Calculations on the band of the Mo-O stretch of OH bonded to three Mo (one mode per cell) at the reacting site after the step H2O → OH* + H* (H2O dissociates at a bond to H) on O-covered Mo(110) (2×1, 0.5 ML, threefold hollows) (1.1 nm² surface cell) with r2SCAN+rVV10 (remark: not checked against measurements; the product may have lower forms) yield a per-cell infrared absorption intensity for light polarized normal to the surface of 1.5 km/mol. Calculations on the band of the bend of OH bonded to Si (mixed with the Si-O stretch of OH bonded to Si; the lower in wavenumber of 2 such; one mode per cell) at the reacting site before the step O-HfCl3* + tBuOH → O-HfCl2(OtBu)* + HCl (earlier: HfCl4 binds at O-H and loses Cl as HCl) on α-cristobalite SiO2(101) with 4.9 single silanols per nm² (1.6 nm² cell) with rev-vdW-DF2 (remark: not checked against measurements) yield a per-cell infrared absorption intensity for light polarized normal to the surface of 88 km/mol. With rev-vdW-DF2, we obtain for the band of the C-C stretch of CH bonded to two C and Ru (mixed with the bend of CH bonded to two C and Ru; the higher in wavenumber of 2 such; 4 modes per cell) at the reacting site after the step RuCp2 → C10H9Ru* + H* (RuCp2 dissociates at a C-H bond of a ring) on Ir(111) covered by a quarter monolayer of fcc-hollow O in a (2×2) structure (1.0 nm² surface cell) (remark: not checked against measurements; the product may have lower forms) a per-cell infrared absorption intensity for light polarized normal to the surface of 3.3 km/mol. Calculations on the band of the antisymmetric deformation of CH3 bonded to C (mixed with the antisymmetric deformation of CH3 bonded to N; scissor of CH2 bonded to C and N; 9 modes per cell) at the reacting site after the step Hf(NEtMe)4 → Hf(NEtMe)3* + NEtMe* on clean p(2×2)-reconstructed Ge(100) surface with asymmetric dimers (1.3 nm² surface cell) with r2SCAN+rVV10 (remark: not checked against measurements; the product may have lower forms) yield a per-cell infrared absorption intensity for light polarized normal to the surface of 14 km/mol. With PBEsol, we obtain for the band of the wag of NH2 bonded to Hf and Si (the 3rd highest in wavenumber of 3 such; one mode per cell) at the reacting site after the step N-HfCl3* + N2H4 → N-HfCl2(NHNH2)* + HCl (earlier: HfCl4 binds at N-H and loses Cl as HCl) on β-Si3N4(0001) with 6.0 NH2 and 6.0 NH per nm² (1.5 nm² cell) (remark: not checked against measurements; the product may have lower forms; less sure, as it couples to atoms that were held; rough, from few k-points) an IR band intensity per simulation cell (sum over both field directions parallel to the surface) of 130 km/mol. Calculations on the band of the bend of OH bonded to Ga and In (the 2nd highest in wavenumber of 4 such; one mode per cell) at the reacting site after the step O-H* + WF6 → O-WF5* + HF on amorphous InGaZnO4 surface carrying 6.9 × 10¹⁴ OH/cm² (1.2 nm² surface cell) with r2SCAN+rVV10 (remark: not checked against measurements; one small patch, and a learned potential made the glass; the product may have lower forms) yield a per-cell infrared absorption intensity for light polarized normal to the surface of 1.5 km/mol. Calculations on the band of the bend of SiH bonded to three Si (the higher in wavenumber of 2 such; 2 modes per cell) at the reacting site after the step Ge2H6(g) → GeH3* + GeH3* (at two bonded surface atoms (bare Si and bare Ge)) on otherwise H-covered Si(110) (1.3 nm² cell) with PBEsol (remark: not checked against measurements; the product may have lower forms; rough, from few k-points) yield an IR band intensity per simulation cell (sum over both field directions parallel to the surface) of 560 km/mol. Calculations on the band of the bend of OH bonded to two Hf (the highest in wavenumber of 3 such; one mode per cell) at the reacting site after the step O-H* + HfBr4 → O-HfBr3* + HBr on hydroxylated m-HfO2(-111) with 2.3 terminal and 2.3 bridging OH groups per nm² (1.3 nm² surface cell) with PBEsol (remark: not checked against measurements; the product may have lower forms) yield a per-cell infrared absorption intensity for light polarized normal to the surface of 0.2 km/mol. Calculations on the band of the As-Si stretch of Si bonded to As and three C (one mode per cell) at the reacting site after the step SiMe3(NMe2) → SiMe3* + NMe2* on bare InAs(110) surface (1.6 nm² surface cell) with r2SCAN+rVV10 (remark: not checked against measurements; the product may have lower forms) yield a per-cell infrared absorption intensity for light polarized normal to the surface of 6.9 km/mol. With PBEsol, we obtain for the band of the antisymmetric C-H stretch of CH3 bonded to Si (6 modes per cell) at the reacting site before the step O-SiMe3* + ZnEt2 → O-ZnEt* + SiMe3Et (earlier: SiMe3(NMe2) binds at O-H and loses NMe2 as HNMe2) on hydroxylated α-Al2O3(0001), with 15.3 bridging OH per nm² (1.4 nm² cell) (remark: not checked against measurements; rough, from few k-points) an IR band intensity per simulation cell (sum over both field directions parallel to the surface) of 54 km/mol. Calculations on the band of the W-F stretch of F bonded to Ru and W (2 modes per cell) at the reacting site after the step WF4* → WF3* + F* (earlier: WF6 dissociates at its bond to F, then the fragment gives F to the face) on clean Ru(0001) (1.0 nm² surface cell) with r2SCAN+rVV10 (remark: not checked against measurements; the product may have lower forms) yield a per-cell infrared absorption intensity for light polarized normal to the surface of 1.9 km/mol. With PBEsol, we obtain for the band of the Hf-O stretch of O bonded to Hf and three La (mixed with the skeletal bend at La bonded to eight O; one mode per cell) at the reacting site after the step O-HfCl3* + H2O → O-HfCl2(OH)* + HCl (earlier: HfCl4 binds at O-H and loses Cl as HCl) on hydroxylated hexagonal La2O3(0001) surface with 10.0 OH/nm² (1.2 nm² surface cell) (remark: not checked against measurements; one of several forms of this termination; the product may have lower forms; rough, from few k-points) an IR band intensity per simulation cell (sum over both field directions parallel to the surface) of 270 km/mol. Calculations on the band of the bend of OH bonded to Si (mixed with the Si-O stretch of OH bonded to Si; motion of the slab's own bonds; 2 modes per cell) at the reacting site after the step O-H* + SiMe3(NMe2) → O-SiMe3* + HNMe2 on Si0.5Ge0.5(100), with OH on each dimer's Si and H on its Ge, on alternate sides of the row (1.2 nm² surface cell) with PBEsol (remark: not checked against measurements; one random arrangement of the alloy; the product may have lower forms; rough, from few k-points) yield an IR band intensity per simulation cell (sum over both field directions parallel to the surface) of 120 km/mol.